Simulation summary

- shorted TiC/BaTiO3/TiC ferroelectric capacitor (tetragonal P4mm film, all layers (001)-oriented), 17 cation planes thick, ending in BaO, rock-salt TiC strained to fit the film, abrupt single-domain model, at the interface that the polarization points away from: r2SCAN+rVV10 (remark: not checked against measurements; the electrode is strained by up to 8.2%) interfacial Ba–C contact density (Ba in the film, C in the electrode) 25.4 per nm², smallest interatomic separation between film-side Ba and electrode-side C 3.40 Å, average Ba(film)–C(electrode) contact distance 3.40 Å